{"compound": "AlCo on amorphous HfO2", "method": "r2SCAN", "remark": "a learned potential made the glass", "metal work function after separation from the dielectric [eV]": 4.179, "work of adhesion Wad for rigid separation [J/m²]": 2.383}
{"compound": "a-HfSiO4/Ru3Nb interface", "method": "r2SCAN", "remark": "a learned potential made the glass", "metal work function after separation from the dielectric [eV]": 4.163, "work of adhesion Wad for rigid separation [J/m²]": 1.469}
{"compound": "a-HfO2/largely disordered IrMg interface, with 4.5 O/nm² at the interface", "method": "r2SCAN", "remark": "a learned potential made the glass", "metal work function after separation from the dielectric [eV]": 4.260}
{"compound": "a-ZrO2/crystalline OsPt interface, with 7 O/nm² at the interface", "method": "r2SCAN", "remark": "a learned potential made the glass", "metal work function after separation from the dielectric [eV]": 6.505}
{"compound": "a-ZrO2/largely disordered Ca interface", "method": "r2SCAN", "remark": "a learned potential made the glass", "metal work function after separation from the dielectric [eV]": 2.975, "work of adhesion Wad for rigid separation [J/m²]": 3.791}
{"compound": "largely disordered CuSr on amorphous Al2O3", "method": "r2SCAN", "remark": "a learned potential made the glass", "metal work function after separation from the dielectric [eV]": 2.615, "work of adhesion Wad for rigid separation [J/m²]": 2.714}
{"compound": "largely disordered CuNb on amorphous Al2O3 with 7 O/nm² between them", "method": "r2SCAN", "remark": "a learned potential made the glass", "metal work function after separation from the dielectric [eV]": 4.669}
{"compound": "a-ZrO2/crystalline Cr3Ni interface", "method": "r2SCAN", "remark": "a learned potential made the glass", "metal work function after separation from the dielectric [eV]": 4.139, "work of adhesion Wad for rigid separation [J/m²]": 3.109}
{"compound": "a-ZrO2/crystalline Ta3Ru interface, with 7 O/nm² at the interface", "method": "r2SCAN", "remark": "a learned potential made the glass", "metal work function after separation from the dielectric [eV]": 5.002, "work of adhesion Wad for rigid separation [J/m²]": 2.749}
{"compound": "a-Al2O3/largely disordered AuCr interface", "method": "r2SCAN", "remark": "a learned potential made the glass", "metal work function after separation from the dielectric [eV]": 4.261, "work of adhesion Wad for rigid separation [J/m²]": 1.996}
{"compound": "crystalline NbC on amorphous HfSiO4 with 4.5 O/nm² between them", "method": "r2SCAN", "remark": "a learned potential made the glass", "metal work function after separation from the dielectric [eV]": 4.914}
{"compound": "a-HfSiO4/Al3Ag interface", "method": "r2SCAN", "remark": "a learned potential made the glass", "metal work function after separation from the dielectric [eV]": 4.170, "work of adhesion Wad for rigid separation [J/m²]": 1.104}